Computed values

According to r2SCAN+U, NiGa2MoO6 (C2/c) has a hull distance of 62 meV atom⁻¹ and a crystal density of 5.77 g/cm3.